Simulation summary

[r²SCAN] Pd₅ScTe (No. 123): total magnetic moment per atom = 0.00 μ_B/atom
[r²SCAN] ilmenite-type MnGeO₃ (No. 148): total magnetic moment per atom = 0.00 μ_B/atom
[HSE06] Bi₂Sr₂O₂S₃ (No. 12): total magnetic moment per atom = 0.00 μ_B/atom
[r²SCAN] ZnGeAsP (No. 9): total magnetic moment per atom = 0.00 μ_B/atom
[r²SCAN] BeYNdCaO₅ (No. 33) (remark: 4f moments left out): total magnetic moment per atom = 0.00 μ_B/atom
[r2SCAN+rVV10] PtNb₆Ge (No. 200) (remark: the magnetic order is undecided): total magnetic moment per atom = 0.17 μ_B/atom
[r2SCAN+rVV10] LaCO (C2/m): total magnetic moment per atom = 0.00 μ_B/atom
[r²SCAN] Pt₃Y₄Si (No. 25): total magnetic moment per atom = 0.00 μ_B/atom